{"compound": "polar orthorhombic (Pca21) HfO₂ with Mg on 3.12% of the cation sites and compensating vacancies on 1.56% of the O sites", "system": "mechanically free, single Hf₃₁MgO₆₃ SQS, monodomain, long axis as 1, polarization as 3, sign of P taken from the fluorite reference", "method": "r2SCAN", "remark": "not checked against measurements", "piezoelectric coefficient d33 [pm/V]": -1.3, "piezoelectric coefficient d31 [pm/V]": -3.6, "piezoelectric coefficient d32 [pm/V]": -1.9, "piezoelectric coefficient d15 [pm/V]": -3.5, "piezoelectric coefficient d24 [pm/V]": 6.6, "effective thin-film piezoelectric constant d33,f, clamped in plane, along c [pm/V]": -2.87}
{"compound": "amorphous In-Ga-Zn oxide (In:Ga:Zn = 2:1:1)", "system": "O atom (bonded to 1 In, 1 Ga and 1 Zn; 3.44 Å from the defect) at an O vacancy holding two H (charge +2; as one H on metal and a hydroxyl; the missing O was bonded to 2 Ga and 1 Zn; nearest metals Ga at 1.8 Å, Ga at 1.9 Å, Zn at 2.1 Å, Ga at 2.5 Å and Ga at 3.7 Å)", "method": "r2SCAN", "remark": "such values missed their lab check; a learned potential made the glass", "nuclear quadrupole coupling constant C_Q of ¹⁷O [MHz]": 4.53, "asymmetry ηQ of the quadrupole coupling tensor": 0.66}
{"compound": "α-cristobalite SiO₂(101) (Si-H coverage 4.9 nm⁻²)", "system": "reaction Si-H* + Ru(tmm)(CO)3 → Si-Ru(CO)3(tmm·H)* (Ru(tmm)(CO)3 = tricarbonyl(trimethylenemethane)ruthenium), 1.63 nm² periodic slab model", "method": "r2SCAN+rVV10", "length of the new H-C bond in the product [Å]": 1.08, "length of the new Ru-Si bond in the product [Å]": 2.54}
{"compound": "an isolated pair of neutral Sr and Cd atoms", "system": "lowest electronic state found", "method": "scalar-relativistic r2SCAN", "energy difference ΔE between the second-lowest and lowest electronic configurations found at a separation of 0.3 Å [eV]": 0.52, "energy difference ΔE between the second-lowest and lowest electronic configurations found at a separation of 0.35 Å [eV]": 0.24, "energy difference ΔE between the second-lowest and lowest electronic configurations found at a separation of 0.4 Å [eV]": 0.56, "energy difference ΔE between the second-lowest and lowest electronic configurations found at a separation of 0.45 Å [eV]": 0.15, "energy difference ΔE between the second-lowest and lowest electronic configurations found at a separation of 0.5 Å [eV]": 0.21, "energy difference ΔE between the second-lowest and lowest electronic configurations found at a separation of 0.6 Å [eV]": 0.52}